First-principles data

| Crystal | Symmetry | Case | Theory | Result |
|---|---|---|---|---|
| TaAsO | P21/c | - | DFT-r2SCAN | E_form -1.39 eV atom⁻¹ |
| ordered In0.4Ga0.6P | C2 | - | GFN1-xTB (tight binding) | bulk modulus B_0 72 GPa |
| Ga3AlN4 | P3m1 | - | DFT-PBEsol | lowest zone-center optical phonon frequency (negative if imaginary) 107.2 cm-1; relative permittivity ε_r (electronic contribution, averaged over directions) 5.465; polarization-averaged long-wavelength refractive index 2.338; birefringence (n_e − n_o) 0.036 |
| Ti3InN4 (titanium indium nitride) | Pm-3m | - | PET-MAD-S 1.6 (machine-learned potential) | bulk modulus B_0 258 GPa |
| PtCo2Al6 | P4/mmm | - | DFT-PBE | unit-cell edge length a 4.196 Å; c-axis length 8.135 Å; mass density 5.504 g/cm³; mean nearest-neighbour (NN) spacing 2.478 Å; shortest Al–neighbor distance in the first coordination shell 2.467 Å; largest Al–ligand distance in the first coordination shell 2.967 Å |
| LuIn2GaO6 (lutetium indium gallium oxide) | R3 | - | DFT-r2SCAN | mean atomic volume 12.1 Å³ per atom |
| Bi1 Sb1 Se2 Te1 | R3m | uniaxial [1-100] strain of +1% | PBE+D3(BJ) | E_strain 0.529 meV per atom; uniaxial stress (+ tensile, − compressive) 0.595 GPa |
| ScCu2GaO4 (scandium copper gallium oxide) | P-3m1 | +3% biaxial strain parallel to (0001) | MACE-MPA-0 (machine-learned potential) | mean atomic volume 13.0 Å³ per atom |